DFT results

r2SCAN+rVV10 predicts that CaMgBi (P4/nmm, tetragonal) has a ρ_calc of 5.33 g/cm3, a formation energy with respect to competing phases of 167 meV per atom, an energy of cohesion of 2.77 eV atom⁻¹ and a D(EF) of 0.46 per eV per atom.

r2SCAN+U gives NaMgFe(SO₄)₃ (R3c, rhombohedral) a largest atom-resolved magnetic moment of 4.05 μ_B, a saturation magnetization of 0.00 T and a min(E_non-FM) − EFM of -23 meV per magnetic atom.